Calculated properties

## Heusler MnNi2Sb
DFT (r2SCAN) results
D_calc: 8.91 g/cm³
formation energy ΔE_cp relative to the most competing phases: 109 meV per atom
cohesive energy per atom: 3.96 eV per atom
density of states at the Fermi energy: 0.51 per eV per atom